1. initially bare TiN(100), after 11.2 exchanges per nm² of N for 2 O, one impact of a neutral 25 eV Ar atom, incident along the normal, on a line that passes 1.72 Å from O 0.4 Å above the top and 1.61 Å from O 0.2 Å above the top, slab at 0 K: r²SCAN molecular dynamics (remark: one trajectory, not a mean) max. Ar depth relative to the highest host atom (positive below, negative above) -0.54 Å, r_min(projectile–O) over the trajectory 1.97 Å, r_min(projectile–Ti) over the trajectory 1.63 Å, max. recoil KE of any Ti slab atom 8.46 eV, max. recoil KE of any N slab atom 0.56 eV, max. recoil KE of any O slab atom 2.43 eV
2. bare MgO(100), one impact of a neutral 50 eV Ar atom, incident along the normal, aimed at a point 0.1 Å from the highest atom, which is O, on a line that passes 0.09 Å from O at the top and 0.10 Å from Mg 2.1 Å below the top, slab at 0 K: r²SCAN molecular dynamics (remark: one trajectory, not a mean) max. Ar depth relative to the highest host atom (positive below, negative above) 0.25 Å, r_min(projectile–Mg) over the trajectory 1.96 Å, r_min(projectile–O) over the trajectory 1.36 Å, max. recoil KE of any Mg slab atom 19.32 eV, max. recoil KE of any O slab atom 14.24 eV